NaCuTe [Pnma]; r2SCAN+rVV10; calculated band gap 1.16 eV
La3Mg2SbO9 [P1]; HSE; calculated minimum vertical gap between the valence and conduction bands 4.92 eV